Computed values

O vacancy with added H near the amorphous ZrO2/amorphous Al2O3 interface, in the amorphous ZrO2, 0.6 Å away from interface 1 / HSE06 hybrid DFT (remark: one site in one model; the passivant doesn't stay bonded at the defect; its depth differs with its charge; this method missed its lab check) / isotropic Zr-91 hyperfine coupling of the atom with the most spin (charge state +2) -331.5 MHz
O vacancy with added F near the amorphous ZrO2/amorphous SiO2 interface, in the amorphous ZrO2, 0.3 Å away from interface 1 / HSE06 hybrid DFT (remark: one site in one model; this method missed its lab check) / isotropic Zr-91 hyperfine coupling of the atom with the most spin (charge state 0) 76.4 MHz
an O vacancy with added 2 H near the interface of orthorhombic Hf0.5Zr0.5O2(100) on amorphous SiO2, 1.8 Å into the orthorhombic Hf0.5Zr0.5O2 from interface 1 / HSE06 hybrid DFT (remark: one site in one model; this method missed its lab check) / isotropic Zr-91 hyperfine coupling of the atom with the most spin (charge state -1) 52.1 MHz